Compound, Space group, Case, Method, Remark, Result
HfSi5C6, #156, -, r2SCAN, -, directional harmonic mean hole mass ⟨1/mh*⟩⁻¹ 0.737 mₑ
GaScCu2O4, #164, -, PBE, doubtful, directional harmonic mean hole mass ⟨1/mh*⟩⁻¹ 1.568 mₑ
HgInGaTe4, I-4, "+2.25% biaxial strain in the (001) plane, other dimensions held", PBE, -, directional harmonic mean hole mass ⟨1/mh*⟩⁻¹ 0.177 mₑ; strain energy Es 4.947 meV atom⁻¹; average in-plane stress (tensile positive) 0.935 GPa
TiSiC2, #156, -, PBEsol, -, directional harmonic mean hole mass ⟨1/mh*⟩⁻¹ 0.330 mₑ; modulus of rigidity (Hill average) 78.76 GPa; Young's modulus E in the Hill approximation 206.1 GPa; elastic stiffness c11 343.2 GPa; elastic stiffness c12 127.2 GPa
Li2SbNbO6, #148, +1% uniaxial strain along [11-20], PBE, doubtful, directional harmonic mean hole mass ⟨1/mh*⟩⁻¹ 2.340 mₑ
Mo2Se3Te, #31, -, PBE+D3(BJ), -, directional harmonic mean hole mass ⟨1/mh*⟩⁻¹ 1.038 mₑ
Sn3CO8, #5, -, r2SCAN, -, directional harmonic mean hole mass ⟨1/mh*⟩⁻¹ 3.003 mₑ; modulus of rigidity (Hill average) 48.14 GPa; Young's modulus E in the Hill approximation 128.3 GPa
Zr2GeSiO8, #82, "-3.6% uniaxial strain along [001], other dimensions held", PBEsol, doubtful, directional harmonic mean hole mass ⟨1/mh*⟩⁻¹ 2.411 mₑ